Simulation summary

## NaCrN$_{2}$ [I$\bar{4}$2d], neutral sodium antisite on the chromium site (Na$_{Cr}$), 32-atom cell, from the pure elements
PET-OMat-S (machine-learned potential) results
formation enthalpy: 2.14 eV

## GeSi5N8 [I-4], neutral Si vacancy (site 2 of 2), 28-atom cell, from the pure elements
revPBE results
remark: doubtful: it includes the strain energy of another functional's geometry
formation enthalpy: 9.33 eV